Simulation summary

Zr7TaC4N4 (Pm), neutral O interstitial, 32-atom cell by hybrid DFT (HSE06) => density of states within about 0.4 eV of the Fermi energy 0.203 states/eV per atom
CuHfNi2 (I4/mmm, tetragonal), hafnium-site zirconium, 1-in-8 replacement by HSEsol => density of states within about 0.4 eV of the Fermi energy 0.296 states/eV per atom
D8m pentamolybdenum trisilicide, silicon-site aluminum (next to 8 Mo and 2 Si), 1-in-18 replacement by DFT (LDA) => density of states within about 0.4 eV of the Fermi energy 0.637 states/eV per atom
A15 Nb3Si (Pm-3n, cubic), niobium-site tantalum, 1-in-24 replacement by optB86b-vdW => density of states within about 0.4 eV of the Fermi energy 1.086 states/eV per atom